Formula  Symmetry  Case  Method  Remark  Result
rhombohedral CdPTe3  R-3  nanosheet, 2-layer stack  HSE06@PBE  -  theoretical lowest direct bandgap 1.251 eV
orthorhombic hafnium germanate  Cmmm  neutral Ge antisite on the Hf site (GeHf), 24-atom supercell, elemental reference states  vdW-DF-cx  doubtful: it includes the strain energy of another functional's geometry  defect formation energy 6.43 eV
trigonal titanium disulphide  P-3m1  nanosheet, 3-layer stack  LDA (VWN)  doubtful  N(E) within ~0.2 eV of EF 0.176 states/eV per atom
WC-type niobium(III) nitride  -  (11-20) surface, t_film = 7.3 Å  PBEsol  -  mean nearest-neighbour (NN) spacing 2.130 angstrom; slab thickness d between the centres of the outermost atoms 5.681 angstrom; minimum atomic pair distance r_min 2.042 angstrom
rhombohedral BiSbSeTe2  R3m  nanosheet, 2-layer stack  PBE+D3(BJ)  doubtful  conduction band minimum below the vacuum level 4.37 eV
rhombohedral In2AsSb  R-3m  -  PBE  -  N(E) within ~0.2 eV of EF 0.547 states/eV per atom; Fermi-surface average of vF 7.972 10⁵ m/s
Ga2TeSe  P-3m1  sheet, 3 layers  revPBE+D3(BJ)  doubtful  conduction band minimum below the vacuum level 3.81 eV
trigonal Cs2PtC2  P-3m1  (11-20) surface, t_film = 5.8 Å  PBE  -  conduction band minimum below the vacuum level 0.67 eV